Calculated properties

HSE06 gives In-site Ti in blue gold (AuIn2) (6.25% Ti) an electronic density of states near the Fermi level (within about 0.4 eV) of 0.343 states/eV per atom.
r²SCAN gives Ta-site Pb in Ba2LaTaO6 (space group R-3) (1 in 4) a net spin magnetisation per cell of 1 μB and a largest atomic spin magnetic moment of 0.146 μB.